DFT results

Pb4S2SeTe (Pmm2) | rev-vdW-DF2 | longest distance from Te to its first shell of neighbours: 3.110 Å
BiNbTe4 (bismuth niobium telluride) (P21/m), under 3 GPa pressure | r2SCAN+D3(BJ) | longest distance from Te to its first shell of neighbours: 3.660 Å | change in volume: -7.080 %
MnCdSeTe (Cm), -1.5% biaxial strain parallel to (001) | PBEsol | longest distance from Te to its first shell of neighbours: 2.783 Å | strain normal to the (001) plane: 1.605 %
GaIn3Te3Se (Immm), +2.4% uniaxial deformation along [100] | r²SCAN | longest distance from Te to its first shell of neighbours: 3.124 Å | mean transverse strain: -0.540 %
GeSc2Se2Te2 (Imm2), -1% biaxial strain parallel to (001) | LDA (remark: doubtful) | longest distance from Te to its first shell of neighbours: 2.930 Å
WMo3Te8 (tungsten molybdenum telluride) (Pmm2), +2% uniaxial deformation along [001] | rev-vdW-DF2 | longest distance from Te to its first shell of neighbours: 2.750 Å | mean transverse strain: -0.413 %
Ge2Sb4SeTe7 (Cm), -1.6% uniaxial deformation along [010] | r2SCAN+rVV10 | longest distance from Te to its first shell of neighbours: 3.329 Å | mean transverse strain: 0.552 %
In4S3Te3 (C2/m), +2% biaxial strain parallel to (100) | r2SCAN+rVV10 | longest distance from Te to its first shell of neighbours: 3.128 Å | strain normal to the (100) plane: -2.169 %
SnTeO4 (Cmmm) | PBEsol | longest distance from Te to its first shell of neighbours: 2.179 Å
WMo2VTe8 (tungsten molybdenum vanadium telluride) (Pm), -1.2% biaxial strain parallel to (001) | PBE+D3(BJ) | longest distance from Te to its first shell of neighbours: 2.795 Å | strain normal to the (001) plane: 1.049 %
In2TeS (Fmmm), -0.5% biaxial strain parallel to (001) | r²SCAN | longest distance from Te to its first shell of neighbours: 2.811 Å | strain normal to the (001) plane: 0.372 %
CrZn2Te3 (chromium zinc telluride) (Imm2), under 3 GPa pressure | PBE | longest distance from Te to its first shell of neighbours: 2.663 Å | change in volume: -5.985 %